Computed values

Q: What does r2SCAN meta-GGA give for AgMgF3 (Pnma)?
A: The rms displacement along one axis at 298 K (Ag) is 0.119 Å, the rms displacement along one axis at 298 K (Mg) is 0.081 Å and the rms displacement along one axis at 298 K (F) is 0.123 Å.

Q: What does r²SCAN+rVV10 give for HgInAsSe (R3m)?
A: The rms displacement along one axis at 298 K (Hg) is 0.195 Å, the rms displacement along one axis at 298 K (In) is 0.130 Å, the rms displacement along one axis at 298 K (As) is 0.123 Å and the rms displacement along one axis at 298 K (Se) is 0.142 Å.

Task: estimate the r2SCAN meta-GGA result for PrIr2B2 (Fddd).
Answer: rms displacement along one axis at 298 K (Pr) 0.090 Å, rms displacement along one axis at 298 K (Ir) 0.063 Å and rms displacement along one axis at 298 K (B) 0.086 Å

Q: What does r2SCAN meta-GGA give for LiPF6 (R-3)?
A: The rms displacement along one axis at 298 K (Li) is 0.140 Å, the rms displacement along one axis at 298 K (P) is 0.097 Å and the rms displacement along one axis at 298 K (F) is 0.129 Å.

Q: What does r²SCAN+U give for K2Fe(SO4)F3 (Pbcn)?
A: The rms displacement along one axis at 298 K (K) is 0.153 Å, the rms displacement along one axis at 298 K (Fe) is 0.101 Å, the rms displacement along one axis at 298 K (S) is 0.114 Å, the rms displacement along one axis at 298 K (O) is 0.147 Å and the rms displacement along one axis at 298 K (F) is 0.134 Å.

Task: estimate the r²SCAN+rVV10 result for ordered Ba0.5Sr0.5AgP (P-3m1).
Answer: rms displacement along one axis at 298 K (Ba) 0.094 Å, rms displacement along one axis at 298 K (Sr) 0.095 Å, rms displacement along one axis at 298 K (Ag) 0.102 Å and rms displacement along one axis at 298 K (P) 0.098 Å

Q: What does r2SCAN meta-GGA give for BaCdP2O7 (P-1)?
A: The rms displacement along one axis at 298 K (Ba) is 0.096 Å, the rms displacement along one axis at 298 K (Cd) is 0.106 Å, the rms displacement along one axis at 298 K (P) is 0.081 Å and the rms displacement along one axis at 298 K (O) is 0.104 Å.

Q: What does r2SCAN meta-GGA give for CaZn2Al2 (I4/mmm)?
A: The rms displacement along one axis at 298 K (Ca) is 0.097 Å, the rms displacement along one axis at 298 K (Zn) is 0.093 Å and the rms displacement along one axis at 298 K (Al) is 0.091 Å.

Q: What does r2SCAN meta-GGA give for Cu4O3 (I41/amd)?
A: The rms displacement along one axis at 298 K (Cu) is 0.107 Å and the rms displacement along one axis at 298 K (O) is 0.098 Å.

Q: What does r²SCAN+rVV10 give for half-Heusler LiMgBi (F-43m)?
A: The rms displacement along one axis at 298 K (Li) is 0.151 Å, the rms displacement along one axis at 298 K (Mg) is 0.121 Å and the rms displacement along one axis at 298 K (Bi) is 0.106 Å.

Task: estimate the r2SCAN meta-GGA result for AgSb5O13 (Cmcm).
Answer: rms displacement along one axis at 298 K (Ag) 0.168 Å, rms displacement along one axis at 298 K (Sb) 0.058 Å and rms displacement along one axis at 298 K (O) 0.083 Å

Task: estimate the r²SCAN+rVV10 result for La2ZnSe4 (Fd-3m).
Answer: rms displacement along one axis at 298 K (La) 0.118 Å, rms displacement along one axis at 298 K (Zn) 0.119 Å and rms displacement along one axis at 298 K (Se) 0.119 Å

Q: What does r2SCAN meta-GGA give for ordered Mg0.25Zn0.75Se (I-42m)?
A: The rms displacement along one axis at 298 K (Mg) is 0.114 Å, the rms displacement along one axis at 298 K (Zn) is 0.114 Å and the rms displacement along one axis at 298 K (Se) is 0.099 Å.

Task: estimate the r²SCAN+rVV10 result for La2OTe2 (Ibam).
Answer: rms displacement along one axis at 298 K (La) 0.095 Å, rms displacement along one axis at 298 K (O) 0.102 Å and rms displacement along one axis at 298 K (Te) 0.102 Å

Task: estimate the r2SCAN meta-GGA result for Pd13Te3 (Fd-3m).
Answer: rms displacement along one axis at 298 K (Pd) 0.114 Å and rms displacement along one axis at 298 K (Te) 0.114 Å

Task: estimate the r²SCAN+U result for Mg2ZnMnO4 (I-42m).
Answer: rms displacement along one axis at 298 K (Mg) 0.079 Å, rms displacement along one axis at 298 K (Zn) 0.083 Å, rms displacement along one axis at 298 K (Mn) 0.085 Å and rms displacement along one axis at 298 K (O) 0.082 Å

Q: What does r2SCAN meta-GGA give for Ca2ZnHfS5 (Cmc21)?
A: The rms displacement along one axis at 298 K (Ca) is 0.116 Å, the rms displacement along one axis at 298 K (Zn) is 0.118 Å, the rms displacement along one axis at 298 K (Hf) is 0.091 Å and the rms displacement along one axis at 298 K (S) is 0.094 Å.

Task: estimate the r²SCAN+U result for SrCr2SnO6 (R3).
Answer: rms displacement along one axis at 298 K (Sr) 0.076 Å, rms displacement along one axis at 298 K (Cr) 0.055 Å, rms displacement along one axis at 298 K (Sn) 0.056 Å and rms displacement along one axis at 298 K (O) 0.072 Å

Q: What does r²SCAN+U give for Sr9Ni7O21 (R-3c)?
A: The rms displacement along one axis at 298 K (Sr) is 0.080 Å, the rms displacement along one axis at 298 K (Ni) is 0.071 Å and the rms displacement along one axis at 298 K (O) is 0.088 Å.

Task: estimate the r2SCAN meta-GGA result for V3B4 (Immm).
Answer: rms displacement along one axis at 298 K (V) 0.046 Å and rms displacement along one axis at 298 K (B) 0.057 Å

Q: What does r2SCAN meta-GGA give for orthorhombic BiTaO4?
A: The rms displacement along one axis at 298 K (Bi) is 0.083 Å, the rms displacement along one axis at 298 K (Ta) is 0.063 Å and the rms displacement along one axis at 298 K (O) is 0.094 Å.

Task: estimate the r2SCAN meta-GGA result for ordered Sr0.25Ca0.75O (Pm-3m).
Answer: rms displacement along one axis at 298 K (Sr) 0.066 Å, rms displacement along one axis at 298 K (Ca) 0.076 Å and rms displacement along one axis at 298 K (O) 0.083 Å

Task: estimate the r2SCAN meta-GGA result for vimsite (CaB2O2(OH)4).
Answer: rms displacement along one axis at 298 K (Ca) 0.102 Å, rms displacement along one axis at 298 K (H) 0.157 Å, rms displacement along one axis at 298 K (B) 0.082 Å and rms displacement along one axis at 298 K (O) 0.098 Å

Task: estimate the r²SCAN+rVV10 result for Ga2Se5 (I4/m).
Answer: rms displacement along one axis at 298 K (Ga) 0.106 Å and rms displacement along one axis at 298 K (Se) 0.105 Å